DFT results

formula	space group	functional	result
CdF4	C2/m, #12	r2SCAN+rVV10	mdh* 9.1 mₑ; effective density of states for holes at T = 300 K 6.9e+20 cm^-3; ΔE(VB1–VB2) 0.01 eV
NiCo5O12	P-1, #2	r2SCAN+U+rVV10	mdh* 5.1 mₑ; effective density of states for holes at T = 300 K 2.9e+20 cm^-3; ΔE to next VB (same spin) 0.01 eV